Calculations on rhombohedral Al1 F6 Tl1 in R-3 with PBE0 yield an atomic volume of 13.7 Å³ per atom.

Calculations on PdTaNbS6 in Cm with rev-vdW-DF2 yield an atomic volume of 18.4 Å³ per atom.

With r2SCAN meta-GGA, we obtain for Li3Mn4Ni4Ge4 in R3m an atomic volume of 12.7 Å³ per atom.

Calculations on rhombohedral C1 Eu1 N1 Ta1 in R3m with r2SCAN meta-GGA yield an atomic volume of 13.2 Å³ per atom.